Calculations on solid Mg2(dmamp)2(acac)2 (crystal of discrete molecules packed in P-1, 1 f.u. in the primitive cell) with PBE0-D4//rev-vdW-DF2 (remark: the same calculation in rev-vdW-DF2 missed its lab check on differences between like compounds; melting and decomposition are ignored; this method overstates metal-organics' vapor pressures, on average over tenfold) yield a log10 of the vapor pressure in Pa at 25 °C of -1.5. With r2SCAN+rVV10//rev-vdW-DF2, we obtain for solid Cu(C5H2F7N2)2 (C5H2F7N2 has SMILES N=C(C(F)=C([NH-])C(F)(F)F)C(F)(F)F) (molecular crystal, space group P21/c, 4 formula units per primitive cell) (remark: the same calculation in rev-vdW-DF2 missed its lab check on differences between like compounds; melting and decomposition are ignored) a log10 of the vapor pressure in Pa at 25 °C of -7.4, a log10 of the vapor pressure in Pa at 50 °C of -5.5, a log10 of the vapor pressure in Pa at 100 °C of -2.5, a log10 of the vapor pressure in Pa at 150 °C of -0.1 and an equilibrium sublimation temperature at p = 1 Torr of 487 K. With r2SCAN-D4//rev-vdW-DF2, we obtain for solid Pd(C8H5F3NO)2 (C8H5F3NO has SMILES [O-]C(=Cc1ccccn1)C(F)(F)F) (molecular solid, space group: P-1, formula units per primitive cell: 2) (remark: the same calculation in rev-vdW-DF2 missed its lab check on differences between like compounds; melting and decomposition are ignored; this method overstates metal-organics' vapor pressures, on average over tenfold; a very soft mode may overstate the entropy and pressure) a log10 of the vapor pressure in Pa at 25 °C of -6.8, a log10 of the vapor pressure in Pa at 150 °C of 0.5, a log10 of the vapor pressure in Pa at 200 °C of 2.4, a log10 of the vapor pressure in Pa at 250 °C of 3.9 and an equilibrium sublimation temperature at p = 1 Torr of 465 K. Calculations on solid Pd(C10H5F7NO)2 (C10H5F7NO has SMILES [O-]C(=Cc1ccccn1)C(F)(F)C(F)(F)C(F)(F)F) (molecular solid, space group: P21/c, formula units per primitive cell: 2) with r2SCAN-D4//rev-vdW-DF2 (remark: the same calculation in rev-vdW-DF2 missed its lab check on differences between like compounds; melting and decomposition are ignored; this method overstates metal-organics' vapor pressures, on average over tenfold; a very soft mode may overstate the entropy and pressure) yield a log10 of the vapor pressure in Pa at 25 °C of -8.1, a log10 of the vapor pressure in Pa at 175 °C of 0.9, a log10 of the vapor pressure in Pa at 225 °C of 2.7, a log10 of the vapor pressure in Pa at 275 °C of 4.1 and an equilibrium sublimation temperature at p = 1 Torr of 482 K. Calculations on solid C9H27Ge3P (SMILES [CH3][Ge]([CH3])([CH3])[P]([Ge]([CH3])([CH3])[CH3])[Ge]([CH3])([CH3])[CH3]) (molecular crystal, SG P21/c, 4 f.u./primitive cell, hypothetical packing modeled on the Si analog) with rev-vdW-DF2 (remark: this method missed its lab check on differences between like compounds; melting and decomposition are ignored; this functional's sublimation energies depend on the pseudopotentials) yield a log10 of the vapor pressure in Pa at 0 °C of -1.0, a log10 of the vapor pressure in Pa at 25 °C of 0.4, a log10 of the vapor pressure in Pa at 50 °C of 1.6, a log10 of the vapor pressure in Pa at 100 °C of 3.5 and an equilibrium sublimation temperature at p = 1 Torr of 335 K. With rev-vdW-DF2, we obtain for solid La(thd)3(bipy) (molecular crystal, space group P-1, 2 formula units per primitive cell, hypothetical packing copied from the Dy analogue) (remark: this method missed its lab check on differences between like compounds; melting and decomposition are ignored; this method overstates metal-organics' vapor pressures, on average over tenfold; a very soft mode may overstate the entropy and pressure; this functional's sublimation energies depend on the pseudopotentials) a log10 of the vapor pressure in Pa at 25 °C of -13.1, a log10 of the vapor pressure in Pa at 175 °C of -0.8, a log10 of the vapor pressure in Pa at 225 °C of 1.7, a log10 of the vapor pressure in Pa at 275 °C of 3.7 and an equilibrium sublimation temperature at p = 1 Torr of 508 K.